Formula & System & Functional & Bader net atomic charge (NAC) of Sc [e] & Total Bader charge of the ligands [e] & Displacement of the Sc atom toward the vacuum [angstrom] & Shortest bond distance from the Sc atom to the surface [angstrom] & Number of remaining Sc–surface bonds \\
\hline
ScF$_3$(100) surface at a six-coordinate site & top Sc atom (originally bonded to 6 F) carrying 1 CH3 (the surface has 1 F fewer), 1.62 nm² cell & r2SCAN+rVV10 & 2.16 & -0.56 & 0.06 & 2.07 & 5 \\